Computed values

Calculations on Mg(Sc) (site 3 of 3) in monoclinic Sc5InN6 in P2/m (1 out of 10) with r2SCAN yield a calculated widest gap near the Fermi level of 1.300 eV and a calculated gap between filled and empty levels of 0.000 eV.